Computed values

r2SCAN gives the (310) surface of Li2SrSiTe4 [I-42m] a surface energy σ of 0.37 J/m².
AFQMC on the volume (with the RPA's size correction) gives InCuSiS4 [I-4, tetragonal] a bulk modulus K calculated with AFQMC of 47.2 GPa, an equilibrium volume V_0 from auxiliary-field QMC of 21.43 Å^3/atom and an auxiliary-field quantum Monte Carlo correction to the volume of -1.7 %.
PBEsol gives a (012)-oriented orthorhombic NbCaO3 surface a work function φ of 3.04 eV.
r2SCAN+DMFT at 600 K predicts that Ti3ZnN2 [P63/mmc, hexagonal] has a magnetic-ion contribution to the states at the poorer edge of the DMFT gap (0 if there is no gap or a wide band sets it) of 0.00 %.
the RPA on the volume (on r2SCAN's orbitals) predicts that AgGaTeSe [I212121] has a V_0 (RPA) of 27.30 Å^3/atom.
r2SCAN gives a (112)-oriented CaLiP surface [Pnma, orthorhombic] a surface energy σ of 0.97 J/m².
r2SCAN+rVV10 predicts that NdSb [P4/mmm, tetragonal] has a crystal density of 7.71 g/cm3, a formation energy ΔE_cp relative to the most competing phases of 326 meV/atom and a DOS at the Fermi level of 0.29 per eV per atom.
r2SCAN predicts that Zn2Si2As3P [C2] has a calculated smallest direct gap of 1.43 eV.